Al2CuRu (space group P4/mmm, tetragonal), (110)-oriented surface, t_film = 6.5 Å by PBE -> γ_surf 1.58 J m⁻²
Hf2CSi (space group Pmn2_1, orthorhombic), (100)-oriented surface, t_film = 4.8 Å by PBE -> DOS near EF (about ±0.2 eV) 0.770 states/eV per atom
VS2 (space group P-3m1, trigonal), 2D sheet, 1-layer slab by PBE+D3(BJ) -> DOS near EF (about ±0.2 eV) 0.781 states/eV per atom
Sc5YN6 (space group P-3m1, trigonal), neutral interstitial Li atom (Li_i), 36-site supercell by r²SCAN -> DOS near EF (about ±0.4 eV) 0.071 states/eV per atom
In, slab cut parallel to the (001) plane, ~7 Å thick, outermost In replaced by Ni by PBEsol -> net spin moment 0.16 μB/atom
HfZrO4 (space group Pc), (010) surface, 5.2 Å film by PBEsol -> electron affinity 3.39 eV
Al2CdSc4Mg (space group R-3m, rhombohedral), Ag at the Mg position (Ag_Mg), 1 out of 4 by LDA -> DOS near EF (about ±0.4 eV) 0.731 states/eV per atom
layered MoLiO2 (space group R-3m, rhombohedral), (11-20)-oriented surface, t_film = 5.5 Å by PBEsol -> electron affinity 3.05 eV
perovskite KNiF3 (space group Pm-3m), neutral K vacancy, 40-atom cell, from the pure elements by r²SCAN -> energy of formation 5.38 eV
MoNbN2 (space group P-6m2, hexagonal), neutral antisite Mo on the Nb sublattice (Mo_Nb), 36-site supercell by PBE -> DOS near EF (about ±0.4 eV) 0.486 states/eV per atom
W3MoS4Te4, 2D sheet by PBEsol (remark: doubtful: it includes the strain energy of another functional's geometry) -> mixing energy relative to isostructural WSTe and MoSTe sheets -1.879 meV per atom
SbOBr (space group P4/nmm, tetragonal) by PET-OMAD-S+D3(BJ) (machine-learned potential) -> mean atomic volume 18.5 Å^3/atom